formula & space group & case & functional & result & measured \\
\hline
BaScCuSe$_3$ & Cmcm & - & PBEsol & CBM effective mass 0.68 m_e & - \\
rock-salt ZnS & Fm-3m & -2.4% biaxial strain in the (001) plane & r²SCAN & refractive index at 193 nm 1.837; Im(ñ) at 193 nm 2.549 & unstrained ZnS (sphalerite, F-43m): refractive index = 2.368 (visible) \\